Simulation summary

CdLuNO (space group Pmma, No. 51) by rev-vdW-DF2 => theoretical band gap 0.49 eV
SrMg<sub>2</sub>TeO<sub>6</sub> (space group R-3, No. 148) by HSE06 hybrid DFT => theoretical band gap 4.90 eV